Simulation summary

DD-PBE0 on HSE06 geometries run on monoclinic O2Zr (P2_1/c, no. 14), Nb_{Zr}-Sc_{Zr} complex, charge +1, spin 1/2, about C1 symmetry, nucleus: O with 3 Zr at 2.04 to 2.18 Å, 2.87 Å from the atom with the most spin (remark: a lower, rearranged state exists) finished: isotropic ¹⁷O hyperfine coupling a = -4.73 MHz, axial ¹⁷O hyperfine coupling b (A∥ = a + 2b) = -6.18 MHz, quadrupole coupling eQVzz/h of ¹⁷O = -1.00 MHz, net spin on the atom (in its Voronoi cell) = 0.035 electrons
PBEsol on HSE06 geometries run on HfSiO4 (I41/amd), Ti on Hf's site next to a vacancy of O, charge -1, spin 1/2, about Cs symmetry, nucleus: O with 1 Si at 1.61 Å, 1 Ti at 2.13 Å and 1 Hf at 2.20 Å, 2.13 Å from the atom with the most spin, mean of 2 alike finished: isotropic ¹⁷O hyperfine coupling a = 7.00 MHz, axial ¹⁷O hyperfine coupling b (A∥ = a + 2b) = -1.97 MHz, net spin on the atom (in its Voronoi cell) = 0.023 electrons